DFT results

1. a-InGaZnO4 (low density, 5.24 g/cc), O atom (bonded to 1 In, 1 Ga and 1 Zn; 3.88 Å from the defect) at interstitial H (charge -1; as a hydroxyl; nearest metals In at 2.6 Å, Zn at 2.6 Å, Ga at 3.0 Å, Ga at 3.0 Å and Ga at 3.1 Å): HSE06 on r2SCAN geometries (remark: such values missed their lab check; a learned potential made the glass; metals trap two of the electrons, and in HSE06 such forms are almost never as stable as charge +1) ¹⁷O quadrupolar coupling constant C_Q -4.06 MHz